TaTi5 (space group P-62m) by DFT (PBEsol) => density of states within about 0.2 eV of the Fermi energy 1.483 states/eV per atom